Computed values

Sn4BiTe5 (space group I4/m), (110) surface, 14.1 Å film; r²SCAN+SOC; E_vac − EF 3.97 eV
Sb4Se3Te3, neutral Sb vacancy (V_Sb) (site 2 of 4) in a sheet, supercell of 20 atoms; r²SCAN+D4 (remark: doubtful); E_vac − EF 4.62 eV
Y2Ni6B, slab cut parallel to the (111) plane, around 9 Å in thickness, indices relative to the ordered structure's axes, outermost Y exchanged for La; LDA; E_vac − EF 3.18 eV
(100)-oriented Ti2PtSi2 surface (space group #127), 15.4 Å thick film; HSE06; E_vac − EF 3.89 eV